Ga2AlInAs3Sb (space group Pmm2, #25), (010)-plane biaxial strain: -3% by PBEsol -> lattice constant a 4.018 Å, lattice constant b 8.531 Å, lattice parameter c 5.702 Å, density 5.334 g/cc, average nearest-neighbor distance ⟨d_NN⟩ 2.484 Å, distance from aluminum to the closest atom in its first coordination shell 2.439 Å
WZrSeTe3 (space group P3m1, #156), uniaxially strained by -2.25% along [1-100] by r²SCAN+rVV10 -> electronic DOS in a window of about ±0.2 eV centered on the Fermi energy 0.293 states/eV per atom
W3SnS6Se2 (space group Pm, #6), (001)-plane biaxial strain: +3% by GFN1-xTB (tight binding) -> electronic DOS in a window of about ±0.4 eV centered on the Fermi energy 0.177 states/eV per atom
Ag3Cu2PdSn2 intermetallic (space group R3m, #160) by PBEsol -> formation energy per atom -0.02 eV atom⁻¹